At the r2SCAN+rVV10 level, Mo(CO)6 adsorbed on the α-cristobalite SiO2 (101) surface with 2.4 OSiMe3 nm⁻² and 2.4 OH nm⁻² (coverage 0.61 per nm², intact) (remark: one of several forms of this termination) shows a shortest nonbonded distance from adsorbate O to surface H of 2.66 Å and a largest change in Mo-C bond length on adsorption of 0.013 Å.